Simulation summary

Within ωB97M-V//r²SCAN+rVV10, HF adsorbed on Si(110), with one H on each top Si atom (coverage 0.80 per nm², intact) (remark: not checked against measurements) is found to have an adsorption energy (negative if bound) of -0.12 eV.
Within PBEsol ΔSCF on r²SCAN+rVV10 geometries, a surface O atom (bonded to Si, and to Hf of the adsorbate; 0.3 Å below the adsorbate-free surface's top heavy atom) beside the adsorbed product of the step O-HfBr3* + H2O → O-HfBr2(OH)* + HBr (earlier: HfBr4 binds at O-H and loses Br as HBr) on OH-terminated α-cristobalite SiO2(101) bearing 4.9 single Si–OH groups per square nanometer (coverage 0.61 per nm²) (remark: its lab check passed, but had no case like this; the product may have lower forms) is found to have an O 1s binding energy (referenced to the vacuum level of the adsorbate-free surface, calibrated to one measured line) of 537.03 eV and an EB(O 1s) − EB(substrate O 1s) of -0.91 eV.
The reaction [C5H13O2Si]* + Ru(tmm)(CO)3 → [C5H13O2Si]Ru(tmm)(CO)2* + CO (Ru(tmm)(CO)3 = tricarbonyl(trimethylenemethane)ruthenium) at a full inhibitor layer of trimethoxy(propyl)silane (bound by Si(nPr)(OMe)3 + H* → SiC5H13O2* + CH4O; 2.5 per nm²), less one molecule per cell, on amorphous HfO2 surface with an OH density of 6.7 nm⁻² (1.19 nm² cell) was studied in ωB97M-V//r²SCAN+rVV10 (remark: not checked against measurements; one patch of a glass that a learned potential made), where its energy of the adsorbed products relative to the separated reactants equals 0.28 eV and its reaction energy from the separated reactants to the separated products equals 0.46 eV.
An O atom (neighbours Ga at 1.82 Å (which has 4 O), Ga at 1.86 Å (4 O), In at 2.23 Å (6 O); 2.54 Å from the defect) at an O vacancy holding one H (charge +1; as H on metal; the missing O was bonded to 1 In, 1 Ga and 2 Zn; nearest metals Ga at 2.0 Å, Zn at 2.2 Å, Zn at 2.4 Å, In at 3.0 Å and Ga at 3.1 Å) in a-InGaZnO4 was studied in HSE06 ΔSCF on r²SCAN geometries (remark: not checked against measurements; a learned potential made the glass; without the cell's charged background, about 0.2 eV higher per unit of positive charge), where its O 1s core-level binding energy shift relative to the O average in the defect-free film equals 0.54 eV.
HCN/Ru(10-15) was studied in rev-vdW-DF2, where its closest C(ads)–Ru(surf) contact equals 2.13 Å, its closest N(ads)–Ru(surf) contact equals 2.03 Å, its r(C–H) within the adsorbate equals 1.10 Å and its r(C–N) within the adsorbate equals 1.39 Å.
An O atom (in C2H3O2; bonded to C, and to Y of the surface) of reacted acetic acid (split into C2H3O2 (on Y) and H (on O)) on bare bixbyite Y2O3(111) (coverage 0.52 per nm²) was studied in PBEsol ΔSCF on r²SCAN+rVV10 geometries (remark: not checked against measurements; other products may be lower), where its O 1s binding energy minus that of O bonded to C in gaseous AcOH equals -1.38 eV.
Within r²SCAN ΔSCF, a random atom in amorphous mixed oxide of indium, gallium and zinc in the atomic proportions 5:1:3 (defect-free) (remark: not checked against measurements; a learned potential made the glass) is found to have an In 3d core-level binding energy shift relative to the In average in the defect-free film (maximum over 8 sites) of 0.41 eV, a 1σ width of the In 3d core-level shift (CLS) distribution for 8 sites of 0.21 eV, an O 1s core-level shift (CLS) averaged over 32 sites and referenced to the mean O binding energy in the defect-free film of -0.06 eV, an O 1s core-level binding energy shift relative to the O average in the defect-free film (minimum over 32 sites) of -0.88 eV, an O 1s core-level binding energy shift relative to the O average in the defect-free film (maximum over 32 sites) of 0.82 eV and a 1σ width of the O 1s core-level shift (CLS) distribution for 32 sites of 0.38 eV.